Within LDA on r2SCAN+rVV10 geometries, a slab model of the orthorhombic Pca21 Hf0.5Zr0.5O2 (111) surface (free-standing, 6 cation layers) (polar axis c, Hf and Zr in alternate planes, with 1 × (OH⁻ added on the positive face and H⁺ added on the negative face), doped with 2 Gd for Hf and 1 O vacancy per 45 Å² cell, dopants in the outermost cation layer at the polarization's positive face) (remark: not checked against measurements; includes a lasting rearrangement of the host) is found to have an E_sol (from bixbyite Gd2O3, releasing m-HfO2) of -0.999 eV per Gd.
Within LDA on r2SCAN+rVV10 geometries, a free-standing (101) film of 6 cation layers cut from tetragonal (P42/nmc) ZrO2 (indexed on a 3.6 × 3.6 × 5.2 Å cell, with 2 H2O taken up on each face, doped with 2 Gd for Zr and 1 O vacancy per 45 Å² cell, dopants in the middle layers) (remark: not checked against measurements) is found to have an E_sol (from bixbyite Gd2O3, releasing m-ZrO2) of -0.290 eV per Gd.
a free-standing (-111) film of 6 cation layers cut from monoclinic (P21/c) HfO2 (bare, doped with 2 Gd for Hf and 1 O vacancy per 44 Å² cell, dopants in the second cation layer) was studied in one-shot HSE06 on r2SCAN+rVV10 orbitals and geometries (remark: not checked against measurements; includes a move of the O vacancy to the surface), where its E_sol (from bixbyite Gd2O3, releasing m-HfO2) equals 0.317 eV per Gd.